Calculated properties

MnCoAs (space group P6₃/mmc, #194) by r²SCAN => energy of formation -0.14 eV per atom
scheelite-type lithium yttrium molybdate (space group I-4, #82) by r²SCAN => energy of formation -2.61 eV per atom